{"compound": "manganese iron germanide (Mn3Fe3Ge2)", "space_group": "#47", "system": "1 + 1 superlattice", "method": "r²SCAN", "magnetic moment [μB/atom]": 1.7}
{"compound": "VHfSe2S2", "space_group": "#164", "system": "2 + 2 superlattice", "method": "rMS-RPBEl", "magnetic moment [μB/atom]": 0.2}
{"compound": "chromium thiochloride", "system": "2D form, two layers, turned 180°, Cl over Cl", "method": "r2SCAN+rVV10", "magnetic moment [μB/atom]": 1.0}
{"compound": "ZnMnSr2O2Se2", "space_group": "#156", "method": "HSE06", "magnetic moment [μB/atom]": 0.6}
{"compound": "tantalum manganese iron phosphide (Ta8MnFeP2)", "space_group": "#83", "system": "2 + 2 superlattice", "method": "PBEsol", "magnetic moment [μB/atom]": 0.1}
{"compound": "Fe4Ni2AlGa intermetallic", "space_group": "#115", "system": "1 + 1 superlattice", "method": "PBEsol", "magnetic moment [μB/atom]": 1.2}
{"compound": "Pd4Mn4Co2PtFe", "space_group": "#1", "system": "4 + 4 superlattice", "method": "PBEsol", "remark": "doubtful", "magnetic moment [μB/atom]": 1.1}
{"compound": "MnSeTe", "system": "2D form, two layers, parallel, Se over Te", "method": "HSE06", "magnetic moment [μB/atom]": 1.0}
{"compound": "MgCaEuPAs", "space_group": "#36", "method": "HSE06", "magnetic moment [μB/atom]": 1.4}
{"compound": "SrEu2Bi2 intermetallic", "space_group": "#164", "method": "r²SCAN", "magnetic moment [μB/atom]": 2.8}
{"compound": "manganese iron nickel silicide (MnFeNi4Si2)", "space_group": "#123", "method": "HSEsol", "magnetic moment [μB/atom]": 1.1}
{"compound": "GaAlCoIr2FeMn2", "space_group": "#25", "system": "1 + 1 superlattice", "method": "r2SCAN+rVV10", "magnetic moment [μB/atom]": 1.4}